Simulation summary

R-3m SmSI(0001) on R-3m LaCuO2(01-12) by r2SCAN+rVV10 with HSE06 band edges (remark: 4f levels left out) => VBO (SmSI relative to LaCuO2) -1.38 eV, CBO (SmSI relative to LaCuO2) -2.02 eV
trigonal La2O3(0001)/BAs(110), fit 3 by r2SCAN+rVV10 with HSE06 band edges => VBO (La2O3 relative to BAs) -2.69 eV, CBO (La2O3 relative to BAs) 0.835 eV
C2/m Ga2O3(100) on Fm-3m SrS(100) by r2SCAN+rVV10 with HSE06 band edges => VBO (Ga2O3 relative to SrS) -2.05 eV, CBO (Ga2O3 relative to SrS) -1.30 eV
CaS(100)/Ca2Ge(001) by r2SCAN+rVV10 with HSE06 band edges => VBO (CaS relative to Ca2Ge) -2.98 eV, CBO (CaS relative to Ca2Ge) -0.280 eV
SrO(100)/Bi2Se3O10(100) by r2SCAN+rVV10 with HSE06 band edges => VBO (SrO relative to Bi2Se3O10) 1.87 eV, CBO (SrO relative to Bi2Se3O10) 1.95 eV
CaTa4O11(11-20)/Sr3P4(110) by r2SCAN+rVV10 with HSE06 band edges => VBO (CaTa4O11 relative to Sr3P4) -3.81 eV, CBO (CaTa4O11 relative to Sr3P4) -0.356 eV
P-3m1 TiS2(0001) on Ia-3 Tm2O3(110) by r2SCAN+rVV10 with HSE06 band edges (remark: 4f levels left out) => VBO (TiS2 relative to Tm2O3) 0.720 eV, CBO (TiS2 relative to Tm2O3) -4.31 eV
ZrSiO4(100)/Bi2O2Se(101) by r2SCAN+rVV10 with HSE06 band edges => VBO (ZrSiO4 relative to Bi2O2Se) -4.36 eV, CBO (ZrSiO4 relative to Bi2O2Se) 1.18 eV
Pbam PbZrO3(001) on I-4 ZnAl2Te4(100) by r2SCAN+rVV10 with HSE06 band edges => VBO (PbZrO3 relative to ZnAl2Te4) 0.327 eV, CBO (PbZrO3 relative to ZnAl2Te4) 1.66 eV
Rb2PbCl6(110)/Cu2O(110) by r2SCAN+rVV10 with HSE06 band edges => VBO (Rb2PbCl6 relative to Cu2O) -1.40 eV, CBO (Rb2PbCl6 relative to Cu2O) -1.08 eV
GaSb(110)/HfSiO4(100) by r2SCAN+rVV10 with HSE06 band edges => VBO (GaSb relative to HfSiO4) 4.61 eV, CBO (GaSb relative to HfSiO4) -2.07 eV
WO3(001)/ZnGa2S4(100) by r2SCAN+rVV10 with HSE06 band edges => VBO (WO3 relative to ZnGa2S4) -0.897 eV, CBO (WO3 relative to ZnGa2S4) -2.80 eV
BaZnO2(01-12)/ZnSe(110) by r2SCAN+rVV10 with HSE06 band edges => VBO (BaZnO2 relative to ZnSe) -0.830 eV, CBO (BaZnO2 relative to ZnSe) 0.809 eV
RbHoSe2(0001)/MgB4(100), fit 2 by r2SCAN+rVV10 with HSE06 band edges (remark: 4f levels left out) => VBO (RbHoSe2 relative to MgB4) -1.30 eV, CBO (RbHoSe2 relative to MgB4) 0.593 eV
RuP2(010)/SrZrN2(10-14) by r2SCAN+rVV10 with HSE06 band edges => VBO (RuP2 relative to SrZrN2) -0.00492 eV, CBO (RuP2 relative to SrZrN2) -0.106 eV
KLaS2(10-14)/cubic GeTe(100) by r2SCAN+rVV10 with HSE06 band edges => VBO (KLaS2 relative to GeTe) -2.49 eV, CBO (KLaS2 relative to GeTe) 0.669 eV